Calculated properties

Compound & Space group & Theory & Result \\
\hline
SmPdSb & P63/mmc & r2SCAN & Sb NQCC (absolute value) 97.5 MHz; maximum antimony nuclear quadrupole resonance (NQR) frequency 29.3 MHz \\
Ca8Zn2Ga & Cm & r2SCAN & net magnetic moment μ 0.0 μB per atom \\